Relaxed structures from a DFT study of interstitial Au at the perfect screw dislocation in Si (Fd-3m)

They can include metastable forms and reference structures, such as a clean host or a free molecule. Learned potentials proposed many of the starting structures, and made any amorphous part.

The defect in the dipole's cell (AuSi576, charge +1), relaxed in r2SCAN:
577
Lattice="20.3435 -18.8596 1.9249 19.8426 18.8596 -1.9245 0 0 15.3992" pbc="T T T"
Si 28.891 9.814 -0.957
Si 13.284 8.967 -0.694
Si 26.658 9.07 -0.738
Si 13.279 6.61 -0.628
Si 15.504 9.771 -0.552
Si 24.412 13.011 -0.576
Si 17.762 5.876 -0.461
Si 24.439 5.924 -0.532
Si 19.98 6.684 -0.45
Si 19.974 9.04 -0.493
Si 22.194 9.846 -0.536
Si 15.505 12.128 -0.519
Si 22.19 12.204 -0.484
Si 17.723 12.933 -0.443
Si 17.789 3.522 -0.321
Si 17.703 15.288 -0.312
Si 19.914 16.105 -0.291
Si 13.568 -0.454 0.047
Si 15.732 0.362 -0.03
Si 39.062 0.387 0.006
Si 19.85 18.456 -0.046
Si 26.661 -0.39 0.06
Si 5.598 0.441 0.081
Si 24.638 -3.514 0.401
Si 13.503 -2.813 0.359
Si 5.487 2.785 0.358
Si 34.538 3.485 0.397
Si 32.316 2.683 0.538
Si 11.318 -3.703 0.643
Si 26.858 -2.713 0.553
Si 28.74 0.53 0.569
Si 7.719 3.507 0.608
Si 11.306 -6.021 0.718
Si 7.711 5.881 0.703
Si 29.146 -6.675 0.844
Si 30.014 6.666 0.844
Si 30.021 9.027 0.919
Si 9.055 -6.686 1.043
Si 9.927 9.011 0.971
Si 9.926 6.648 1.05
Si 31.369 -5.931 1.195
Si 27.737 3.667 1.24
Si 27.763 5.993 1.16
Si 12.165 9.746 1.194
Si 25.544 9.853 1.232
Si 31.375 -3.565 1.296
Si 12.204 2.676 1.349
Si 14.41 5.841 1.343
Si 25.545 12.217 1.297
Si 6.764 -2.664 1.378
Si 16.632 6.643 1.439
Si 23.321 6.709 1.402
Si 16.627 8.999 1.389
Si 23.318 9.066 1.371
Si 18.847 9.805 1.432
Si 14.386 12.906 1.398
Si 4.546 -3.486 1.499
Si 33.597 -2.807 1.539
Si 25.553 2.785 1.538
Si 14.425 3.484 1.491
Si 21.102 5.904 1.481
Si 18.841 12.16 1.475
Si 21.058 12.968 1.464
Si 10.287 -0.55 1.603
Si 18.911 2.735 1.637
Si 21.121 3.548 1.613
Si 21.031 15.322 1.605
Si 33.543 -0.463 1.87
Si 23.314 -0.389 1.932
Si 2.197 0.417 1.906
Si 12.406 0.353 1.883
Si 18.982 0.385 1.9
Si 25.473 0.429 1.873
Si 35.746 0.364 1.932
Si 16.777 -0.433 1.951
Si 6.678 -0.34 2.027
Si 19.16 -16.121 2.18
Si 21.371 -15.305 2.201
Si 21.273 -3.544 2.211
Si 16.83 -2.786 2.185
Si 21.349 -12.951 2.332
Si 19.086 -6.701 2.339
Si 21.304 -5.897 2.35
Si 14.618 -3.59 2.289
Si 23.482 -2.73 2.26
Si 35.668 2.708 2.27
Si 4.362 3.574 2.284
Si 16.888 -12.215 2.374
Si 23.567 -12.149 2.408
Si 16.877 -9.859 2.424
Si 23.565 -9.792 2.441
Si 19.098 -9.057 2.381
Si 14.631 -5.945 2.419
Si 14.665 -13.015 2.467
Si 25.788 -6.631 2.516
Si 10.155 -2.774 2.511
Si 12.413 -9.092 2.622
Si 25.785 -8.987 2.579
Si 12.416 -6.743 2.629
Si 28.038 -3.498 2.591
Si 31.153 3.504 2.576
Si 28.026 -5.867 2.707
Si 8.814 2.866 2.655
Si 31.153 5.865 2.701
Si 8.712 0.56 2.932
Si 28.892 9.83 2.897
Si 7.935 -5.866 3.034
Si 28.741 0.622 3.017
Si 11.06 5.845 3.043
Si 32.518 -6.766 3.115
Si 28.898 2.928 3.114
Si 26.652 6.726 3.14
Si 26.66 9.082 3.134
Si 7.947 -3.497 3.154
Si 30.248 -2.773 3.215
Si 11.062 3.479 3.183
Si 13.287 6.623 3.23
Si 13.285 8.981 3.164
Si 24.433 5.937 3.326
Si 15.508 9.774 3.3
Si 22.192 9.839 3.311
Si 15.505 12.13 3.331
Si 24.409 13.001 3.262
Si 17.757 5.868 3.388
Si 19.976 6.677 3.396
Si 19.971 9.033 3.355
Si 22.188 12.196 3.363
Si 17.723 12.936 3.409
Si 34.722 -3.598 3.456
Si 3.397 -2.717 3.481
Si 15.563 2.698 3.475
Si 17.779 3.512 3.526
Si 24.439 3.583 3.454
Si 17.702 15.292 3.542
Si 36.933 -2.788 3.556
Si 22.231 2.769 3.562
Si 19.912 16.107 3.565
Si 3.244 -0.378 3.819
Si 36.9 -0.435 3.803
Si 26.712 -0.344 3.771
Si 15.607 0.356 3.83
Si 22.257 0.42 3.831
Si 39.1 0.386 3.844
Si 19.848 18.456 3.834
Si 13.382 -0.46 3.931
Si 20.078 -0.405 3.858
Si 5.409 0.436 3.898
Si 32.51 0.367 3.872
Si 22.496 -16.093 4.1
Si 18.04 -15.341 4.141
Si 17.946 -3.571 4.126
Si 20.154 -2.756 4.104
Si 24.628 -3.493 4.246
Si 13.491 -2.804 4.208
Si 30.399 -0.558 4.151
Si 5.474 2.794 4.209
Si 18.012 -12.985 4.278
Si 24.688 -12.933 4.335
Si 20.231 -12.179 4.268
Si 20.221 -9.822 4.308
Si 15.754 -6.725 4.332
Si 22.434 -6.661 4.3
Si 17.971 -5.925 4.257
Si 34.53 3.494 4.253
Si 13.543 -12.235 4.437
Si 15.759 -9.081 4.365
Si 22.443 -9.02 4.351
Si 24.656 -5.855 4.396
Si 26.848 -2.674 4.37
Si 32.309 2.69 4.394
Si 26.911 -12.153 4.506
Si 13.54 -9.883 4.502
Si 26.911 -9.799 4.519
Si 11.259 -3.526 4.458
Si 7.659 3.682 4.494
Si 11.267 -5.9 4.554
Si 7.67 6.001 4.569
Si 29.148 -6.693 4.692
Si 30.016 6.668 4.69
Si 29.14 -9.051 4.765
Si 9.931 9.018 4.821
Si 30.02 9.028 4.765
Si 9.051 -6.666 4.9
Si 9.923 6.661 4.895
Si 31.4 -6.028 5.014
Si 27.785 5.942 5.033
Si 31.414 -3.707 5.08
Si 27.773 3.588 5.118
Si 12.164 9.758 5.061
Si 25.529 9.878 5.082
Si 6.774 -2.696 5.198
Si 12.215 2.647 5.228
Si 14.411 5.829 5.196
Si 16.629 8.997 5.24
Si 23.312 9.071 5.224
Si 25.531 12.23 5.151
Si 4.552 -3.502 5.337
Si 14.434 3.467 5.348
Si 21.094 5.909 5.333
Si 16.633 6.638 5.291
Si 23.31 6.715 5.256
Si 18.851 9.803 5.282
Si 18.846 12.161 5.324
Si 14.387 12.906 5.25
Si 21.066 12.97 5.314
Si 33.598 -2.813 5.38
Si 25.562 2.8 5.381
Si 8.691 0.531 5.452
Si 18.904 2.737 5.487
Si 21.113 3.555 5.465
Si 21.043 15.327 5.452
Si 33.667 -0.454 5.704
Si 6.572 -0.372 5.732
Si 18.964 0.386 5.738
Si 25.603 0.452 5.672
Si 16.776 -0.434 5.762
Si 23.405 -0.375 5.763
Si 2.207 0.415 5.808
Si 35.834 0.362 5.774
Si 12.303 0.323 5.878
Si 19.171 -16.124 6.027
Si 21.382 -15.314 6.049
Si 16.825 -2.784 6.028
Si 14.615 -3.593 6.136
Si 21.278 -3.534 6.063
Si 23.489 -2.718 6.112
Si 35.682 2.703 6.108
Si 4.36 3.572 6.141
Si 21.356 -12.958 6.181
Si 16.887 -12.209 6.226
Si 19.1 -9.051 6.233
Si 19.089 -6.695 6.192
Si 21.308 -5.89 6.201
Si 14.666 -13.009 6.325
Si 23.574 -12.157 6.258
Si 16.879 -9.853 6.276
Si 23.564 -9.801 6.289
Si 14.632 -5.946 6.261
Si 12.409 -9.083 6.445
Si 25.791 -9.022 6.421
Si 12.409 -6.727 6.432
Si 25.782 -6.66 6.357
Si 28.003 -3.516 6.402
Si 8.822 2.753 6.362
Si 31.128 3.492 6.426
Si 28.008 -5.881 6.544
Si 10.165 -2.883 6.504
Si 30.375 -0.595 6.642
Si 31.138 5.861 6.551
Si 28.89 9.824 6.745
Si 10.268 -0.578 6.782
Si 7.918 -5.861 6.893
Si 30.25 -2.901 6.918
Si 11.043 5.844 6.887
Si 32.515 -6.753 6.988
Si 7.917 -3.496 7.033
Si 28.898 2.812 7.019
Si 11.03 3.476 7.006
Si 26.639 6.758 6.96
Si 13.285 8.965 7.012
Si 26.651 9.099 6.969
Si 13.28 6.609 7.076
Si 15.505 9.77 7.149
Si 24.414 13.008 7.126
Si 17.764 5.876 7.242
Si 24.433 5.94 7.171
Si 19.974 9.04 7.21
Si 22.195 9.846 7.167
Si 15.506 12.128 7.181
Si 22.19 12.204 7.218
Si 34.718 -3.6 7.298
Si 3.417 -2.721 7.326
Si 15.581 2.705 7.336
Si 24.441 3.586 7.3
Si 19.981 6.684 7.253
Si 17.724 12.932 7.257
Si 36.927 -2.787 7.411
Si 22.233 2.772 7.407
Si 17.791 3.522 7.383
Si 17.704 15.287 7.388
Si 19.914 16.104 7.41
Si 32.394 0.323 7.574
Si 3.375 -0.378 7.683
Si 20.075 -0.402 7.697
Si 26.605 -0.386 7.677
Si 36.891 -0.437 7.677
Si 15.734 0.364 7.676
Si 22.279 0.42 7.654
Si 39.075 0.387 7.708
Si 19.85 18.456 7.66
Si 13.57 -0.452 7.751
Si 5.599 0.44 7.782
Si 28.705 0.57 7.774
Si 22.493 -16.092 7.963
Si 18.047 -15.337 7.985
Si 17.942 -3.564 7.975
Si 20.154 -2.753 7.954
Si 18.016 -12.984 8.124
Si 20.234 -12.179 8.113
Si 22.433 -6.667 8.148
Si 17.966 -5.92 8.107
Si 24.627 -3.512 8.09
Si 13.505 -2.81 8.06
Si 5.487 2.785 8.059
Si 34.528 3.474 8.085
Si 24.69 -12.932 8.195
Si 20.223 -9.825 8.156
Si 15.754 -9.079 8.215
Si 22.443 -9.023 8.198
Si 15.747 -6.722 8.184
Si 24.654 -5.87 8.239
Si 26.844 -2.704 8.219
Si 32.308 2.651 8.204
Si 13.528 -12.224 8.287
Si 13.526 -9.86 8.348
Si 11.32 -3.699 8.344
Si 7.719 3.507 8.308
Si 26.905 -12.134 8.405
Si 26.907 -9.785 8.396
Si 11.308 -6.017 8.418
Si 7.711 5.882 8.403
Si 29.143 -6.685 8.534
Si 30.019 6.68 8.542
Si 29.143 -9.046 8.616
Si 30.024 9.037 8.619
Si 9.056 -6.679 8.744
Si 9.926 9.013 8.671
Si 9.926 6.65 8.751
Si 31.371 -5.95 8.863
Si 31.381 -3.594 8.917
Si 27.749 3.714 8.915
Si 27.763 6.028 8.858
Si 12.161 9.759 8.896
Si 25.545 9.856 8.946
Si 14.41 5.844 9.047
Si 25.545 12.219 9.006
Si 6.765 -2.665 9.079
Si 12.204 2.677 9.051
Si 16.632 6.645 9.141
Si 23.321 6.713 9.109
Si 16.627 9.001 9.091
Si 23.318 9.069 9.076
Si 18.847 9.806 9.133
Si 14.381 12.909 9.095
Si 4.547 -3.488 9.201
Si 33.592 -2.815 9.223
Si 25.573 2.813 9.224
Si 14.424 3.486 9.194
Si 21.103 5.906 9.186
Si 18.84 12.161 9.177
Si 21.058 12.968 9.166
Si 10.286 -0.549 9.303
Si 18.915 2.736 9.342
Si 21.125 3.55 9.321
Si 21.03 15.322 9.306
Si 33.515 -0.467 9.495
Si 25.519 0.458 9.548
Si 23.352 -0.376 9.632
Si 2.198 0.416 9.61
Si 12.404 0.354 9.584
Si 18.986 0.387 9.614
Si 35.728 0.36 9.602
Si 16.78 -0.432 9.66
Si 6.678 -0.34 9.728
Si 19.162 -16.122 9.88
Si 21.373 -15.306 9.902
Si 21.281 -3.538 9.911
Si 16.832 -2.784 9.888
Si 21.349 -12.951 10.033
Si 19.09 -6.699 10.039
Si 21.309 -5.893 10.05
Si 14.62 -3.588 9.991
Si 23.494 -2.721 9.958
Si 35.659 2.704 9.96
Si 4.363 3.574 9.985
Si 16.884 -12.218 10.072
Si 23.567 -12.151 10.108
Si 16.877 -9.86 10.123
Si 23.563 -9.794 10.14
Si 19.099 -9.056 10.081
Si 14.633 -5.942 10.12
Si 14.66 -13.022 10.161
Si 25.783 -6.638 10.21
Si 10.155 -2.772 10.212
Si 28.796 0.608 10.22
Si 31.168 3.495 10.241
Si 12.416 -9.086 10.321
Si 25.783 -8.992 10.276
Si 12.418 -6.738 10.33
Si 28.011 -3.517 10.256
Si 28.019 -5.881 10.395
Si 8.814 2.867 10.355
Si 31.159 5.857 10.391
Si 8.711 0.561 10.632
Si 28.895 9.828 10.601
Si 7.935 -5.865 10.737
Si 28.923 2.879 10.733
Si 11.059 5.848 10.744
Si 32.509 -6.748 10.813
Si 30.243 -2.862 10.824
Si 26.666 9.071 10.847
Si 7.947 -3.496 10.856
Si 11.061 3.482 10.883
Si 13.284 6.632 10.931
Si 26.665 6.71 10.856
Si 13.279 8.994 10.866
Si 24.44 5.934 11.029
Si 15.505 9.779 11
Si 22.191 9.84 11.015
Si 15.5 12.135 11.032
Si 24.408 13.002 10.967
Si 34.716 -3.595 11.147
Si 17.756 5.869 11.089
Si 19.975 6.678 11.099
Si 19.97 9.034 11.057
Si 22.188 12.197 11.065
Si 17.718 12.94 11.108
Si 3.396 -2.718 11.183
Si 15.563 2.697 11.175
Si 17.779 3.513 11.228
Si 24.459 3.579 11.154
Si 17.696 15.296 11.241
Si 36.926 -2.786 11.253
Si 30.451 -0.584 11.279
Si 22.248 2.768 11.265
Si 19.907 16.108 11.264
Si 26.847 -0.335 11.415
Si 3.244 -0.378 11.522
Si 36.869 -0.433 11.493
Si 15.604 0.355 11.532
Si 22.3 0.418 11.542
Si 32.533 0.367 11.537
Si 39.078 0.385 11.541
Si 19.835 18.458 11.531
Si 13.379 -0.46 11.632
Si 20.108 -0.403 11.564
Si 5.408 0.436 11.599
Si 22.496 -16.094 11.801
Si 18.034 -15.343 11.837
Si 17.952 -3.57 11.827
Si 20.164 -2.755 11.806
Si 24.647 -3.486 11.941
Si 13.49 -2.804 11.909
Si 5.474 2.795 11.91
Si 34.522 3.488 11.948
Si 18.009 -12.987 11.976
Si 24.689 -12.932 12.035
Si 20.229 -12.179 11.967
Si 20.222 -9.821 12.008
Si 15.756 -6.725 12.032
Si 22.441 -6.657 11.999
Si 17.975 -5.924 11.957
Si 13.545 -12.236 12.132
Si 15.76 -9.081 12.064
Si 22.445 -9.017 12.05
Si 24.666 -5.851 12.094
Si 26.877 -2.667 12.061
Si 32.297 2.684 12.08
Si 26.912 -12.151 12.206
Si 13.542 -9.884 12.199
Si 26.911 -9.795 12.219
Si 11.258 -3.526 12.159
Si 7.659 3.685 12.194
Si 11.267 -5.901 12.255
Si 7.671 6.004 12.269
Si 29.144 -6.683 12.391
Si 30.026 6.648 12.387
Si 29.141 -9.043 12.465
Si 9.929 9.026 12.521
Si 30.022 9.014 12.464
Si 9.052 -6.667 12.603
Si 9.923 6.667 12.595
Si 31.39 -5.994 12.714
Si 27.817 5.869 12.73
Si 31.406 -3.66 12.775
Si 27.824 3.477 12.813
Si 12.157 9.78 12.762
Si 25.532 9.872 12.787
Si 6.773 -2.695 12.899
Si 12.213 2.647 12.927
Si 14.409 5.83 12.893
Si 16.627 8.999 12.938
Si 23.314 9.067 12.924
Si 25.532 12.226 12.854
Si 4.551 -3.501 13.039
Si 14.432 3.468 13.046
Si 21.097 5.907 13.032
Si 16.63 6.64 12.99
Si 23.314 6.709 12.957
Si 18.849 9.806 12.981
Si 18.844 12.163 13.022
Si 14.383 12.912 12.953
Si 21.063 12.973 13.013
Si 33.599 -2.815 13.079
Au 29.116 0.255 13.086
Si 25.585 2.783 13.081
Si 8.691 0.531 13.152
Si 18.907 2.736 13.184
Si 21.118 3.552 13.163
Si 21.04 15.329 13.15
Si 33.621 -0.464 13.41
Si 6.572 -0.372 13.433
Si 18.969 0.384 13.432
Si 25.72 0.443 13.38
Si 16.779 -0.436 13.458
Si 23.481 -0.381 13.465
Si 2.199 0.416 13.505
Si 35.799 0.36 13.473
Si 12.299 0.323 13.577
Si 19.164 -16.125 13.725
Si 21.377 -15.314 13.748
Si 16.825 -2.786 13.726
Si 14.614 -3.595 13.835
Si 21.291 -3.532 13.763
Si 23.511 -2.722 13.815
Si 35.671 2.703 13.808
Si 4.359 3.574 13.84
Si 21.354 -12.958 13.88
Si 16.885 -12.212 13.925
Si 19.1 -9.051 13.933
Si 19.093 -6.695 13.892
Si 21.314 -5.888 13.901
Si 14.662 -13.014 14.022
Si 23.574 -12.156 13.957
Si 16.878 -9.855 13.975
Si 23.566 -9.799 13.989
Si 14.631 -5.949 13.96
Si 12.409 -9.09 14.144
Si 25.793 -9.018 14.122
Si 12.408 -6.733 14.132
Si 25.786 -6.655 14.06
Si 28.006 -3.504 14.117
Si 8.822 2.754 14.061
Si 31.128 3.462 14.136
Si 28.012 -5.872 14.249
Si 10.164 -2.883 14.204
Si 31.136 5.84 14.255
Si 10.266 -0.578 14.482
Si 7.918 -5.862 14.594
Si 11.043 5.845 14.585
Si 26.655 6.717 14.649
Si 32.502 -6.722 14.697
Si 7.917 -3.497 14.733
Si 30.259 -2.921 14.657
Si 11.03 3.477 14.705
Si 28.933 2.685 14.782
Si 30.413 -0.631 14.901
Si 34.712 -3.595 15.006
Si 3.415 -2.718 15.024
Si 15.58 2.703 15.031
Si 24.45 3.568 15
Si 36.922 -2.783 15.112
Si 22.237 2.765 15.103
Si 22.295 0.413 15.337
Si 3.373 -0.375 15.379
Si 20.084 -0.406 15.383
Si 36.871 -0.434 15.378
Si 32.473 0.36 15.36
Si 20.155 -2.755 15.65
Si 22.49 -16.091 15.661
Si 18.041 -15.34 15.684
Si 17.942 -3.566 15.672
Si 18.013 -12.985 15.823
Si 20.232 -12.181 15.812
Si 22.434 -6.668 15.85
Si 17.965 -5.922 15.805
Si 24.69 -12.931 15.894
Si 20.222 -9.826 15.856
Si 15.751 -9.084 15.915
Si 22.443 -9.023 15.898
Si 15.745 -6.726 15.883
Si 24.657 -5.87 15.944
Si 13.526 -12.236 15.988
Si 13.523 -9.869 16.048
Si 26.906 -12.131 16.105
Si 26.908 -9.781 16.097
Si 29.144 -9.039 16.319
